C20H28F2O4 in P21/c / rVV10 / computed energy band gap 3.88 eV
MgZn5Se2Te4 in P3m1, No. 156, +2.4% biaxial strain in the (0001) plane / DD-RSH-CAM / computed direct band gap 1.956 eV
USn in R-3m, No. 166 / PBEsol / enthalpy of formation 0.10 eV per atom
TaSn2SSe5 in P3m1, No. 156, -1.5% biaxial strain in the (0001) plane / r2SCAN+D3(BJ) / volume per atom 23.8 A^3/atom